First-principles data

crystal; symmetry; system; method; remark; result
Si4GeC3; P-43m, no. 215; +2% uniaxial deformation along [111], cell otherwise fixed; PW91; doubtful; electronic density of states near the Fermi level (within about 0.2 eV) 0.100 states/eV per atom
MgSiSb2; P3m1, no. 156; -; AM05; -; "electronic density of states near the Fermi level (within about 0.2 eV) 0.414 states/eV per atom; mean magnitude of the group velocity on the Fermi surface 3.103 10⁵ m/s"
HfWC2; R-3m; -; DFT (PBEsol); -; "electronic density of states near the Fermi level (within about 0.2 eV) 0.274 states/eV per atom; mean magnitude of the group velocity on the Fermi surface 6.222 10⁵ m/s"
hexagonal MoP; -; -1.5% equibiaxial strain in (0001); r2SCAN meta-GGA; -; "electronic density of states near the Fermi level (within about 0.2 eV) 0.342 states/eV per atom; mean magnitude of the group velocity on the Fermi surface 6.848 10⁵ m/s; strain energy per atom 8.525 meV/atom; average in-plane stress (σ_xx + σ_yy)/2 (tensile > 0) -6.410 GPa"
AuAg2Bi2; Cmce, no. 64; -; RPBE; -; electronic density of states near the Fermi level (within about 0.2 eV) 0.434 states/eV per atom
AuPdSn2; P-3m1, no. 164; -; r²SCAN+SOC; -; "electronic density of states near the Fermi level (within about 0.2 eV) 0.335 states/eV per atom; mean magnitude of the group velocity on the Fermi surface 10.02 10⁵ m/s"
Ruddlesden-Popper Eu2TiO4; -; -; PBEsol+U; doubtful; "electronic density of states near the Fermi level (within about 0.2 eV) 0.173 states/eV per atom; spin polarization ratio near the Fermi energy 75.15 %"
PtCu; Pm-3m, no. 221; external pressure of 12 GPa; DFT (PBEsol); -; "electronic density of states near the Fermi level (within about 0.2 eV) 1.076 states/eV per atom; mean magnitude of the group velocity on the Fermi surface 3.105 10⁵ m/s"
Ti2TaVC4; C2/m, no. 12; -4.5% biaxial strain in (001), no Poisson relaxation; DFT (PBE); -; electronic density of states near the Fermi level (within about 0.2 eV) 0.324 states/eV per atom
TiMo; Cmmm; -; rSCAN; -; "electronic density of states near the Fermi level (within about 0.2 eV) 1.105 states/eV per atom; mean magnitude of the group velocity on the Fermi surface 4.681 10⁵ m/s"
Pt3Cd3In2; Pmm2, no. 25; -; SCAN; -; electronic density of states near the Fermi level (within about 0.2 eV) 0.323 states/eV per atom
SnSi2; I4/mmm, no. 139; -; DFT (PBE); -; "electronic density of states near the Fermi level (within about 0.2 eV) 0.469 states/eV per atom; mean magnitude of the group velocity on the Fermi surface 11.80 10⁵ m/s; energy relative to the I-4m2 phase 234.0 meV/atom"
CoAl; R-3m, no. 166; -; r2SCAN meta-GGA; -; "electronic density of states near the Fermi level (within about 0.2 eV) 0.771 states/eV per atom; mean magnitude of the group velocity on the Fermi surface 3.362 10⁵ m/s; spin polarization ratio near the Fermi energy -55.42 %; largest local magnetic moment (spin contribution) 1.264 μ_B"
TiNbCl6; Fm-3m, no. 225; -; DFT (PBEsol); -; electronic density of states near the Fermi level (within about 0.2 eV) 0.604 states/eV per atom
BeSnCTe; R3m, no. 160; -; r²SCAN+rVV10; -; "electronic density of states near the Fermi level (within about 0.2 eV) 0.542 states/eV per atom; mean magnitude of the group velocity on the Fermi surface 7.342 10⁵ m/s"
TiCoGe; P-62m, no. 189; -1.5% equibiaxial strain in (0001); DFT (PBE); doubtful: the average over energy may be far from the value at the Fermi level itself, and can even change the other way; "electronic density of states near the Fermi level (within about 0.2 eV) 0.765 states/eV per atom; spin polarization ratio near the Fermi energy 6.04 %"